Simulation summary

Compound	Space group	Case	Theory	Result
ilmenite-type MgSnO3	R-3	-	G0W0 from r²SCAN, before the exciton	calculated E_g (G0W0, no excitonic correction) 5.33 eV
Pt31MoS32	Imm2	-	DFT (r2SCAN)	shear modulus 34 GPa; E 95 GPa
La3PtI3	I4132	(210) facet	r²SCAN+rVV10	specific surface energy 0.59 J/m2
Al8BC5	R-3m	(0001) surface	RPA, on RPBE's structures	CO adsorption energy E_ads calculated within the random-phase approximation (RPA) -1.12 eV
CdAlSbS	Pca21	-	r²SCAN+rVV10	magnetic moment per atom 0.00 Bohr magnetons per atom
ordered Sr0.25Ca0.75O	Pm-3m	-	a calculation of effective masses (r²SCAN on HSE06's structure, without spin-orbit coupling)	energy separation between the highest and second-highest valence bands at the VBM k-point 0.00 eV
ordered PbTe0.5S0.5	R-3m	-	r²SCAN+rVV10	mean atomic volume 30.0 Å³ per atom
HfGe	Pnma	(001) facet	DFT (r2SCAN)	WF 4.07 eV
Ba3As2P	P-62m	-	r²SCAN+rVV10	formation energy per atom -1.28 eV/atom
Ga7Al24WN32	P1	-	hybrid DFT (HSE06)	calculated band-gap energy 1.57 eV
K2NiF4-type Ba2ZrO4	-	-	r²SCAN+rVV10	volumetric mass density 6.08 g/cc; energy above the lowest-energy combination of other phases -8 meV/atom; atomisation energy per atom 6.57 eV/atom
Sc16InGe15O56	R-3m	-	DFT (r2SCAN)	formation energy per atom -2.73 eV/atom
Zr5CuPb3	P63/mcm	(10-10) facet	DFT (r2SCAN)	WF 4.29 eV
ZrIr	Cmcm	-	DFT (r2SCAN)	magnetic moment per atom 0.00 Bohr magnetons per atom
MgPtSi	Pnma	compare: mixture	RPBE	V_RPBE 16.71 Å³ per atom; E_form (GGA-RPBE) -0.708 eV/atom
Bi15SbO24	P1	-	HSE06 with spin-orbit coupling	HSE06 lowest direct band gap minus fundamental band gap, both including spin–orbit coupling 0.00 eV